Calculated properties

## Ta2N3 (P63/mmc)
r²SCAN results
remark: the magnetic order is undecided
maximum magnetic moment on an individual atom: 0.10 Bohr magnetons
μ_0M: 0.13 T
magnitude of the spin polarization at the Fermi level: 10 %